With EAM (force field), we obtain for Ti3Mo2Cu5 (space group P3m1) (at 5 GPa) an atomic volume of 14.5 Å³/atom. With DFT (PBE), we obtain for ZnCu (space group #221) (lattice parameters set to AuZn values) a density of electronic states g(E) within roughly 0.2 eV on either side of the Fermi level of 0.281 states/eV per atom and an average band velocity magnitude at E_F of 13.22 10⁵ m/s. Calculations on ZrRu2CaO6 (space group #155) (external pressure of 5 GPa) with MACE-MPA-0 (machine-learned potential) yield an atomic volume of 11.0 Å³/atom. Calculations on CoCu (space group #156) (lattice parameters set to RhCo values) with DFT (PBE) yield a calculated E_g of 0.00 eV.